{"compound": "a-InGaZnO (In:Ga:Zn = 4:2:3)", "system": "O atom (bonded to 2 In and 1 Zn; to 2 In and 2 Zn without the defect; 2.23 Å from the defect) at interstitial H (charge -1; as a hydroxyl; nearest metals Zn at 2.3 Å, Zn at 2.3 Å, Zn at 2.5 Å, In at 2.7 Å and In at 3.1 Å)", "method": "HSE06 on r2SCAN geometries", "remark": "such values missed their lab check; a learned potential made the glass; it may ionize in a larger cell; metals trap two of the electrons, and in HSE06 such forms are almost never as stable as charge +1", "¹⁷O quadrupolar coupling constant C_Q [MHz]": 4.75}
{"compound": "one Ir atom on a free-standing 1H-WSe2 sheet with a WSe3 vacancy complex cut from the top side, three Se neighbours of the missing W being absent", "method": "r2SCAN+rVV10", "remark": "this method missed its lab check", "binding energy at the most stable site, relative to the free atom (positive = bound) [eV]": 7.82, "penetration transition-state energy vs. free atom [eV]": -7.70, "energy change on moving one Ir atom from the bulk to its most stable site [eV]": -0.24, "transition-state energy for passing through the sheet, relative to bulk Ir [eV]": -0.12, "ΔE at the most stable site, relative to an adatom on the defect-free sheet [eV]": -5.27, "energy at the top of the pass-through path measured from the adatom state on the pristine monolayer [eV]": -5.15}